Simulation summary

Calculations on the reaction Cl(surface) + HF(g) → F(surface) + HCl(g) on Ge(100) 2×1 with both atoms of every dimer bearing one Cl, and F in place of 1.6 Cl per nm² (surface unit cell of 1.28 nm²) with RPBE//r²SCAN+rVV10 (remark: r2SCAN+rVV10 missed its lab check on metals) yield an average reaction energy from zero to this coverage of 0.25 eV and a mean energy of reaction for raising the coverage from 0.8 per nm² to this value of 0.22 eV. Calculations on the reaction HCl(g) → HCl(surface, split or whole) on previously adsorbate-free (111) face of Cu₂O loaded with 9.7 HCl per square nanometer (surface unit cell of 1.24 nm²) with rev-vdW-DF2//r²SCAN+rVV10 (remark: not checked against measurements; a rebuilt layer, which a real surface needn't reach) yield an average reaction energy from zero to this coverage of -1.28 eV and a mean energy of reaction for raising the coverage from 7.3 per nm² to this value of -0.94 eV. Calculations on the reaction O(g) → O(surface) on initially bare Nb(110), after adsorbing 4.3 O per nm² (0.92 nm² cell) with r²SCAN+rVV10 (remark: this method missed its lab check) yield an average reaction energy from zero to this coverage of -8.08 eV. With RPBE//r²SCAN+rVV10, we obtain for the reaction 1/2 S2(g) → S(surface) on S-adsorbed Mo(211) (θ = 6.2 S/nm², initially adsorbate-free surface) (surface unit cell of 0.97 nm²) (remark: r2SCAN+rVV10 missed its lab check; r2SCAN+rVV10's magnetism here may be an artefact) an average reaction energy from zero to this coverage of -2.97 eV and a mean energy of reaction for raising the coverage from 4.1 per nm² to this value of -2.71 eV.